First-principles data

a substitutional nitrogen impurity (N_O) in amorphous In-Ga-Zn-O of composition In:Ga:Zn = 1:3:2 (at an O site originally bonded to Ga at 1.86 Å, Ga at 1.89 Å, In at 2.19 Å, Fermi level at the conduction band minimum, against ½N2 and ½O2) was studied in HSE06 (relaxed in HSE06) (remark: a learned potential made the glass; not checked against measurements, and a related check on crystals missed; one site in one model), where its formation energy (charge 0) equals 5.10 eV and its formation energy (charge -1) equals 3.35 eV.

a substitutional fluorine impurity (F_O) in amorphous In-Ga-Zn-O of composition In:Ga:Zn = 5:1:3 (at an O site originally bonded to Zn at 1.90 Å, Zn at 2.10 Å, In at 2.11 Å, In at 2.15 Å, Fermi level at the conduction band minimum, against ½F2 and ½O2) was studied in HISS (remark: a learned potential made the glass; not checked against measurements; one site in one model), where its formation energy (charge +1) equals -0.96 eV and its formation energy (charge -1) equals 1.32 eV.

Within HSE06, oxygen interstitial (O_i) in amorphous In₂O₃ (at a site where it rests at charge 0 as a peroxide ion, with O bonded to In at 2.13 Å, In at 2.21 Å, and O bonded to In at 2.18 Å, In at 2.28 Å, Fermi level at the conduction band minimum, against ½O2) (remark: a learned potential made the glass; not checked against measurements, and a related check on crystals missed; a single hole may be bound too weakly; one site in one model) is found to have a formation energy (charge -1) of 0.82 eV.

O at an interstitial site in amorphous Ga-Zn oxide (Ga:Zn = 1:1 at. ratio) (at a site where it rests at charge 0 as a peroxide ion, with O bonded to Zn at 1.96 Å, Zn at 1.98 Å, and O bonded to Ga at 1.91 Å, Zn at 2.17 Å, Fermi level at the conduction band minimum, against ½O2) was studied in r²SCAN (remark: a learned potential made the glass; not checked against measurements, and a related check on crystals missed; a single hole may be bound too weakly; one site in one model), where its formation energy (charge -1) equals -0.31 eV.

Within r²SCAN, substitutional N on the O site in amorphous In-Zn-O (In:Zn = 1:2) (mean over sites, Fermi level at the conduction band minimum, against ½N2 and ½O2) (remark: a learned potential made the glass; not checked against measurements, and a related check on crystals missed; a single hole may be bound too weakly) is found to have a formation energy (charge 0) of 4.53 eV.

hydrogen interstitial near the heterointerface of an amorphous HfO₂ film on amorphous Al₂O₃ (0.3 Å into the amorphous Al2O3 from interface 2, bonded to 1 O at charge +1, bonded to 2 Hf at charge -1, Fermi level at the VBM of amorphous HfO2, against H2 molecules) was studied in HSE06 (remark: one site in one model; not checked against measurements), where its formation energy (charge 0) equals 2.42 eV.

SiClOH adsorbed on Si-terminated Mo3Si(110) was studied in r²SCAN+rVV10//rev-vdW-DF2 (remark: the same calculation in rev-vdW-DF2 missed its lab check), where its formation energy (against H2O(g), SiH4(g), HCl(g) and H2(g)) equals -2.59 eV.

Within rev-vdW-DF2, adsorbed CHNH on Al-terminated Al₃Ti(110) (remark: this method missed its lab check) is found to have a formation energy (against CH4(g), NH3(g) and H2(g)) of 1.23 eV.